{"formula": "Ta5C3As2", "sg": "R-3m", "xc": "HSE06 hybrid DFT", "N(E) within ~0.2 eV of EF [states/eV per atom]": 0.270}
{"formula": "orthorhombic PbSn2ZnTe4", "sg": "Pmm2, no. 25", "xc": "DFT (PBEsol)", "ΔEf [eV atom⁻¹]": -0.23}
{"formula": "orthorhombic Sb2Te3", "sg": "Fmm2, no. 42", "xc": "rev-vdW-DF2", "ΔEf [eV atom⁻¹]": -0.10, "experiment": "Sb2Te3 (rhombohedral, R-3m): formation enthalpy = -56.5 kJ/mol (298 K)"}
{"formula": "Si2HCl5", "sg": "P21/c", "xc": "r2SCAN+D3(BJ)", "volume per atom [Å3/atom]": 26.1}
{"formula": "monoclinic ScGa2AlN4", "sg": "Pm, no. 6", "case": "at p = 2 GPa", "xc": "PBE0", "theoretical Eg [eV]": 4.80}
{"formula": "monoclinic MoSeTe", "sg": "Cm, no. 8", "case": "biaxially strained by -1% in the (100) plane", "xc": "r2SCAN+rVV10", "longest Te–X distance (X = first-shell neighbor) [Å]": 2.716, "perpendicular strain ε⊥ along the (100) normal [%]": 0.539}
{"formula": "orthorhombic In3B3N4Sb2", "sg": "Amm2, no. 38", "xc": "r2SCAN+D3(BJ)", "N(E) within ~0.4 eV of EF [states/eV per atom]": 0.147}
{"formula": "tetragonal TiCuSiP", "sg": "P4/nmm, no. 129", "case": "at the lattice parameters of ZrCuSiP", "xc": "PBEsol+DMFT", "largest screened d-shell local moment in the paramagnetic phase [μB]": 0.079, "largest instantaneous d-electron local moment [μB]": 1.613, "quasiparticle mass renormalization": 1.109}
{"formula": "Sr2ZnPSb", "sg": "Cmc21", "case": "at 4 GPa", "xc": "HSE06 hybrid DFT", "theoretical Eg [eV]": 0.77}
{"formula": "KAc2OsSe6", "sg": "Fm-3m", "xc": "DFT-LDA", "remark": "doubtful", "softest optical mode frequency at q = 0 (negative if unstable) [cm⁻¹]": -89.76}
{"formula": "hexagonal BaAu3Cu2", "sg": "P6/mmm, no. 191", "xc": "DFT-LDA", "ΔEf [eV atom⁻¹]": -0.34}
{"formula": "orthorhombic Nb11V", "sg": "Cmmm, no. 65", "xc": "HSE12s", "remark": "doubtful: it relaxed to a cell whose proportions differ from the given one's by over 8%", "N(E) within ~0.4 eV of EF [states/eV per atom]": 1.111}
{"formula": "Nb2Ti3V4", "sg": "P-3m1", "xc": "DFT (PBEsol)", "remark": "without LO-TO splitting", "highest optical phonon frequency at Γ [cm⁻¹]": 266}
{"formula": "BaGaSiF", "sg": "P4/nmm", "xc": "PET-MAD-S 1.6 (machine-learned potential)", "softest optical mode frequency at q = 0 (negative if unstable) [cm⁻¹]": 70.46}
{"formula": "triclinic MnTiF6", "sg": "P-1, no. 2", "case": "biaxially strained by -2% in the (010) plane", "xc": "r2SCAN meta-GGA", "remark": "doubtful", "electron effective mass m* [m_e]": 6.00}
{"formula": "CrFe3", "sg": "Pm-3n", "xc": "LAK", "N(E) within ~0.2 eV of EF [states/eV per atom]": 1.099, "electron spin polarization in an energy window around EF [%]": 56.24, "max. atomic spin moment ms [μB]": 2.870}
{"formula": "tetragonal Sr2YO3F", "sg": "P4/nmm, no. 129", "xc": "DFT (PBEsol)", "ΔEf [eV atom⁻¹]": -3.23}
{"formula": "hexagonal CaRh3Ge2", "sg": "P6/mmm, no. 191", "case": "-3% [0001] uniaxial strain, lateral dimensions fixed", "xc": "HISS", "remark": "doubtful: differences from other cells or methods may come from unequal k-meshes, smearings or other settings", "N(E) within ~0.2 eV of EF [states/eV per atom]": 0.237}
{"formula": "tetragonal AgCuAlInSe4", "sg": "I-4, no. 82", "xc": "MACE-MPA-0 (machine-learned potential)", "ΔEf [eV atom⁻¹]": -0.52}
{"formula": "orthorhombic VSe", "sg": "Cmcm, no. 63", "xc": "mBEEF", "total magnetic moment per atom [μB/atom]": 0.00}
{"formula": "cubic BaSrScFeO6", "sg": "F-43m, no. 216", "xc": "AM05", "remark": "not the ground state; doubtful: it includes the strain energy of another functional's geometry", "ΔEf [eV atom⁻¹]": -2.71}
{"formula": "trigonal Pb3Zn3Se5Te", "sg": "P3m1, no. 156", "xc": "DFT (PBEsol)", "ΔEf [eV atom⁻¹]": -0.39}
{"formula": "monoclinic RuIr3Co4", "sg": "C2/m, no. 12", "case": "all spins aligned parallel", "xc": "DFT (PBEsol)", "max. atomic spin moment ms [μB]": 1.220, "N(E) within ~0.4 eV of EF [states/eV per atom]": 1.385, "electron spin polarization in an energy window around EF [%]": -8.09}
{"formula": "Ti4CrMoPt2", "sg": "P4/mmm", "xc": "DFT (PBEsol)", "stiffness matrix element C33 [GPa]": 335.1, "stiffness matrix element C44 [GPa]": 56.56, "Poisson's ratio νH in the Hill approximation": 0.348, "isotropic aggregate VP [km/s]": 5.317, "transverse elastic wave velocity in the polycrystal [km/s]": 2.565, "Debye temperature from elastic constants [K]": 349.9}